Simulation summary

Formula & Symmetry & Theory & Result \\
\hline
Rb6BaBr8 & Fm-3m & hybrid DFT (HSE06) & computed E$_g$ (direct) 5.66 eV; computed E$_g$ (with SOC) 5.49 eV; computed min. direct gap (incl. SOC) 5.49 eV \\
Ca2Pt3Ga4Si & P-4m2 & DFT (r2SCAN) & hyperbolic window width 0.00 eV; interband ε$_2$ averaged over 800–2500 nm 38 \\
Sr2TeAt2 & P-3m1 & r2SCAN+rVV10 & DOS effective mass m$_d$* of the conduction band 1.3 m_0; N$_C$ (300 K) 3.6e+19 per cm³; energy separation between the two lowest conduction bands 1.53 eV; hole effective mass m$_p$* 0.81 m_0; hole density-of-states effective mass 0.82 m_0; effective density of states in the valence band at 300 K 1.9e+19 per cm³ \\
CaSiB & P-6m2 & DFT (r2SCAN) & average QTAIM charge of Ca 1.30 e; average QTAIM charge of Si 0.81 e; average QTAIM charge of B -2.11 e \\
Y$_3$Mg$_2$AgAu$_3$ & Amm2 & DFT (r2SCAN) & ε′(633 nm) -5.5; imaginary part of the dielectric function at 633 nm 19 \\
CsFeAlH$_6$ & P312 & hybrid DFT (HSE06) & computed band gap E$_g$ 2.98 eV \\
C$_{16}$H$_{20}$N$_2$O & C2 & r2SCAN+rVV10 & mean Bader basin volume V$_{Bader}$ of C 10.1 Å3; mean Bader basin volume V$_{Bader}$ of H 6.7 Å3; mean Bader basin volume V$_{Bader}$ of O 17.3 Å3; mean Bader basin volume V$_{Bader}$ of N 13.6 Å3 \\
PdAg$_6$Au$_5$ & C2/m & DFT (r2SCAN) & ΔH$_f$ -0.08 eV/atom \\
Hg$_2$Tl$_6$Se$_2$S & C2/m & r2SCAN+rVV10 & energy above the convex hull 54 meV atom⁻¹; cohesive energy E$_c$ 2.48 eV/atom; volumetric mass density 8.94 g/cm^3; SOC-corrected formation energy -0.231 eV/atom \\
C$_8$H$_{12}$BiCu$_2$I$_5$N$_4$ & P-1 & r2SCAN+rVV10 & mean Bader basin volume V$_{Bader}$ of Bi 24.5 Å3; mean Bader basin volume V$_{Bader}$ of Cu 14.3 Å3; mean Bader basin volume V$_{Bader}$ of C 10.6 Å3; mean Bader basin volume V$_{Bader}$ of N 19.0 Å3; mean Bader basin volume V$_{Bader}$ of H 6.3 Å3; mean Bader basin volume V$_{Bader}$ of I 47.9 Å3 \\
La2Mo2C3 & P21/c & DFT (r2SCAN) & C 2p-band center vs. E$_F$ (occupied states) -3.67 eV \\
Rb$_2$Mn$_3$O$_4$ & C2/c & r2SCAN+U & hole effective mass along [010] 1.8 m_0; hole effective mass m$_h$* at 18° from the (100) normal 8.5 m_0; hole mass 18° off the c-axis 10 m_0 \\
Na$_3$WO$_4$Cl & P4/nmm & hybrid DFT (HSE06) & computed E$_g$ (direct) 6.30 eV; computed E$_g$ (with SOC) 6.26 eV; computed min. direct gap (incl. SOC) 6.30 eV \\
Rb3LaSb2Te6 & C2/m & r2SCAN+rVV10 & average QTAIM charge of Rb 0.77 e; average QTAIM charge of La 1.74 e; average QTAIM charge of Sb 0.75 e; average QTAIM charge of Te -0.92 e \\
La$_3$MgN$_3$ & P4/mmm & DFT (r2SCAN) & atomic volume 19.3 Å3/atom \\
PbReO$_4$Cl & Pmn2$_1$ & r2SCAN shifted to the HSE06 gap & RI (long-wavelength limit) 2.12; high-frequency dielectric constant 4.51; refractive index at a wavelength of 589 nm 2.19; double refraction at long wavelengths 0.035; birefringence at 589 nm 0.044; Abbe number V$_d$ 23 \\
BaZn$_3$Ge$_2$ & C2/m & DFT (r2SCAN) & interband imaginary permittivity ε″ at 0.5 eV 43; interband imaginary permittivity ε″ at 0.75 eV 40; interband imaginary permittivity ε″ at 1 eV 30; interband imaginary permittivity ε″ at 1.25 eV 25; interband imaginary permittivity ε″ at 1.5 eV 23; interband imaginary permittivity ε″ at 2 eV 25 \\
KCoScF6 & P312 & hybrid DFT (HSE06) & computed E$_g$ (direct) 5.22 eV \\
Li$_2$NpPuF$_8$ & I-4 & hybrid DFT (HSE06) & computed band gap E$_g$ 2.85 eV \\
Mg$_6$CrO$_8$ & Fm-3m & hybrid DFT (HSE06) & computed band gap E$_g$ 2.84 eV \\
Ca$_2$YSnN & P4/mmm & hybrid DFT (HSE06) & computed E$_g$ (with SOC) 0.00 eV \\
Hf$_4$Ru$_5$Ga & P4/mmm & DFT (r2SCAN) & ε′(633 nm) 8.5; imaginary part of the dielectric function at 633 nm 21 \\
Zr$_3$Ti$_2$Pt$_3$ & P6$_3$/mcm & DFT (r2SCAN) & mean Bader basin volume V$_{Bader}$ of Zr 16.0 Å3; mean Bader basin volume V$_{Bader}$ of Ti 10.4 Å3; mean Bader basin volume V$_{Bader}$ of Pt 26.2 Å3 \\
Mg$_5$Pt$_4$Zn$_4$ & I4/m & DFT (r2SCAN) & ε′(633 nm) -14; imaginary part of the dielectric function at 633 nm 16 \\
La$_2$YGaN & P4/mmm & DFT (r2SCAN) & ε′(633 nm) -2.4; imaginary part of the dielectric function at 633 nm 18 \\
La4Pd3Te8 & P-4m2 & r2SCAN+rVV10 & Te 5s-band center vs. E$_F$ (occupied states) -11.79 eV; Te 5p electron count per atom (filled states) 4.3; Te 5p-band center vs. E$_F$ (occupied states) -3.49 eV \\
YTiRh$_2$ & P4/mmm & DFT (r2SCAN) & lightness (L*) 76; color coordinate a* -3; CIELAB b* 3; chroma in the CIE L*a*b* colour space 5 \\
SrY$_2$F$_8$ & C2 & DFT (r2SCAN) & electron effective mass along [010] 1.7 m_0; m$_e$* (2° from [100]) 2.2 m_0; m$_e$* (2° from c*) 9.0 m_0 \\
CaNi$_4$Ag & F-43m & DFT (r2SCAN) & μ_0M_s 0.26 T; P(E$_F$) -42 % \\
Rb$_2$HfSe$_3$ & Cmcm & r2SCAN+rVV10 & abs(C$_Q$) for Hf 637 MHz; highest Hf NQR frequency 124 MHz \\
Mg$_3$AuGa$_3$Ge$_2$ & P-62m & DFT (r2SCAN) & bare conduction-electron plasma energy E$_p$ 4.71 eV; minimum unscreened plasma energy over polarizations 4.57 eV; energy of the lowest-lying plasmon 14.71 eV; solar-weighted absorptance of an optically thick sample 38 %; visible transmittance T$_{vis}$ at a film thickness of 10 nm 10 %; hyperbolic window width 0.00 eV \\
Rb2KEuF6 & P21/c & DFT (r2SCAN) & Eu–F nearest-neighbor distance 2.23 Å; K–F nearest-neighbor distance 2.60 Å; Rb–F nearest-neighbor distance 2.80 Å \\